Computed values

When FeSiN2 (space group Cc) is calculated with r2SCAN, the volume is 10 A^3/atom.
We ran r2SCAN on a neutral O vacancy in hexagonal AlAs2O6 (space group P63) and found that its vacancy-induced Δμ_tot is 0.00 μB.
When monoclinic Ga8SbAs7 (space group C2) is calculated with r2SCAN, the volumetric mass density is 5.33 g/cc, the energy above the convex hull of competing phases is 10 meV per atom and the cohesive energy of the solid is 3.24 eV/atom.
When orthorhombic Al3InSb4 (space group Pmn21) is calculated with an optimally tuned hybrid (PBE-based), the tuned short-range Fock exchange fraction α is 26.9 % and the Wannier spread Ω of the orbital used for tuning is 4.36 Å².
When hexagonal CuBa4Li3P4 (space group P63/mmc) (gap: HSE06, wavelength: 589, thickness: 500) is calculated with r2SCAN+rVV10 with independent particles and HSE06's gap, at long wavelengths, the long-wavelength refractive index (IPA) is 2.83 and the Δn(ω→0) in the IPA is 0.057.
When monoclinic Tm11Sb2Te20 (space group P2/m) is calculated with r2SCAN, the volume is 34 A^3/atom.
When In2SnTe (space group I-42d) is calculated with r2SCAN+rVV10, the compression modulus is 39 GPa.
We ran r2SCAN on RaBiO2(BO3) (space group P-62c) and found that its ΔH_f is -2.0 eV/atom.